Calculated properties

bare Co(0001), reaction Hf(NMe2)4 → Hf(NMe2)3* + NMe2* (Hf(NMe2)4 = tetrakis(dimethylamido)hafnium) at a full inhibitor layer of aniline (bound by aniline → C6H6N* + ½ H2; 2.0 per nm²), less one molecule per cell,, 1.47 nm² cell; r²SCAN+rVV10 (remark: not checked against measurements; from a constrained structure, not a true saddle; the top may be a constrained point on the way into the layer); apparent barrier (transition state vs. separated reactants) -1.22 eV
1,3-dimethylimidazol-2-ylidene adsorbed on amorphous HfO2 with 6.7 OH per nm², coverage 0.84 per nm², intact; r²SCAN+rVV10 (remark: one small patch, and a learned potential made the glass); net QTAIM charge of the adsorbate 0.08 e; vacuum level shift upon adsorption -0.77 eV
Ru (P63/mmc), Br trapped at a vacancy, vacancies in equilibrium, under 1 bar each of HBr and H2, if no compound forms; PBEsol on rescaled r²SCAN geometries (remark: not checked against measurements); log10 of the bromine solubility (atoms per host atom) at 100 °C -60.3; log10 of the bromine solubility (atoms per host atom) at 400 °C -35.2; log10 of the bromine solubility (atoms per host atom) at 800 °C -23.5
gaseous MnI(CO)5, name: pentacarbonyliodomanganese; r²SCAN-D4//ωB97X-D3(BJ) (remark: not checked against measurements; the double hybrid and the other functionals disagree; probably a little low, as the bonds to iodine come out too short); VEA 0.88 eV